- AgPb(BF4)F2 (P1): HSE06 hybrid DFT calculated least direct gap 5.30 eV, calculated band gap with spin-orbit coupling 4.65 eV, calculated least direct gap with spin-orbit coupling 4.78 eV
- Ti4CuZnC2 (P-6m2): r2SCAN meta-GGA mean Bader charge (Ti) 1.49 e, mean Bader charge (Cu) -0.98 e, mean Bader charge (Zn) -0.90 e, mean Bader charge (C) -2.04 e
- Co6AlGe (P4/mmm): r2SCAN meta-GGA magnetisation 1.18 T, spin polarisation at Fermi level -34 %
- CeSeS (Immm): r2SCAN meta-GGA electrons per atom (filled shells, Ce 5d) 1.9, electrons per atom (filled shells, Ce 4f) 1.1, band centre from the Fermi level (filled shells, Ce 4f) -0.58 eV, electrons per atom (filled shells, Se 4p) 4.3, band centre from the Fermi level (filled shells, Se 4p) -2.84 eV, electrons per atom (filled shells, S 3p) 4.5
- monoclinic LaS2: r2SCAN meta-GGA mean Bader basin volume (La) 20.2 Å³, mean Bader basin volume (S) 25.0 Å³
- Sb2O5 (Pbam): r2SCAN meta-GGA hole mass (along c) 0.77 m_e, hole mass (along a) 2.0 m_e, hole mass (along b) 3.9 m_e
- PbInI2Cl (Cmcm): r2SCAN+rVV10 volume 36.8 Å³ per atom
- Li4CrVTe2O12 (P1): r2SCAN shifted to the HSE06 gap refractive index at 589 nm (at 21° from b) 2.40, refractive index at 589 nm (at 18° from a) 2.43, refractive index at 589 nm (at 28° from c) 2.64
- C16H12N2O3 (P-1): r2SCAN+rVV10 electron mass (at 20° from the normal to the ab plane) 1.8 m_e, electron mass (at 13° from a) 3.1 m_e, electron mass (at 21° from [1−10]) 6.0 m_e
- MgSO3 (P21/c): r2SCAN meta-GGA volume 12.5 Å³ per atom
- Cs2CoO3 (Cmce): r2SCAN+U electrons per atom (filled shells, Cs 5p) 5.9, band centre from the valence band top (filled shells, Cs 5p) -7.34 eV, electrons per atom (filled shells, Co 3d) 6.8, band centre from the valence band top (filled shells, Co 3d) -4.70 eV, electrons per atom (filled shells, O 2p) 5.1, band centre from the valence band top (filled shells, O 2p) -1.87 eV
- HgMoO4 (C2/c): r2SCAN meta-GGA mean electron mass 0.86 electron masses
- C12H12CdI2N2 (C2/c): r2SCAN+rVV10 shifted to the HSE06 gap onset of direct absorption at 1 per μm 2.99 eV, calculated onset above band gap 0.00 eV, onset of direct absorption at 10 per μm 3.05 eV, direct absorption at 589 nm 0.00 per μm, efficiency of an ideal solar cell 0.5 μm thick by direct absorption 4.7 %
- La2Pt3Zn2 (Cmcm): r2SCAN meta-GGA reflectance (450 nm) 48 %, reflectance (550 nm) 46 %, reflectance (633 nm) 56 %, reflectance (650 nm) 58 %
- Y6SiS4 (Cmcm): r2SCAN meta-GGA mean Bader basin volume (Y) 17.4 Å³, mean Bader basin volume (Si) 37.4 Å³, mean Bader basin volume (S) 26.9 Å³
- AgSbTe (C2/m): r2SCAN+rVV10 width of hyperbolic range 0.00 eV, mean interband ε2 from 800 to 2500 nm 37
- Ba2Ag2Al (C2/c): r2SCAN meta-GGA interband ε2 (0.5 eV) 59, interband ε2 (0.75 eV) 46, interband ε2 (1 eV) 34, interband ε2 (1.25 eV) 28, interband ε2 (1.5 eV) 24, interband ε2 (2 eV) 15
- FeGeP6 (C2/m): r2SCAN meta-GGA field gradient Vzz (Fe) -2.01 ×10²¹ V/m², field gradient's asymmetry (Fe) 0.91, field gradient Vzz (Ge) 2.32 ×10²¹ V/m², field gradient's asymmetry (Ge) 0.89, quadrupole coupling size (Ge) 11.0 MHz, highest NQR line (Ge) 1.70 MHz
- V9Mn2 (C2/m): r2SCAN meta-GGA elastic constant (C11) 289 GPa, elastic constant (C12) 177 GPa, elastic constant (C13) 179 GPa, elastic constant (C22) 274 GPa, elastic constant (C23) 197 GPa, elastic constant (C33) 260 GPa
- FeRh2Pt9 (P4/mmm): r2SCAN meta-GGA mean Bader basin volume (Fe) 9.3 Å³, mean Bader basin volume (Rh) 13.5 Å³, mean Bader basin volume (Pt) 15.7 Å³
- Ce2UN4 (Pbam): r2SCAN meta-GGA states at Fermi level with spin-orbit coupling 0.88 per eV per atom
- KU2O6 (F-43m): r2SCAN+U electron density of states mass 29 m_e, effective density of conduction states at 300 K 3.9e+21 per cm³, distance to the next conduction band of its spin 0.29 eV, distance to the conduction bottom of the other spin 0.06 eV, hole density of states mass 37 m_e, effective density of valence states at 300 K 5.7e+21 per cm³
- CaLa2CoSn (P4/mmm): r2SCAN meta-GGA mean Bader charge (Ca) 1.29 e, mean Bader charge (La) 1.04 e, mean Bader charge (Co) -1.38 e, mean Bader charge (Sn) -1.99 e
- MgZr4Ag (P4/mmm): r2SCAN meta-GGA (remark: metallic, and in good metals electrons carry most of the heat) electronic thermal conductivity by Wiedemann Franz at 300 K 14 W/(m K), bulk over shear modulus 2.55, longitudinal sound speed 4.25 km/s, transverse sound speed 2.16 km/s, mean sound speed 2.42 km/s, Debye temperature 256 K, minimum lattice thermal conductivity 0.60 W/(m K)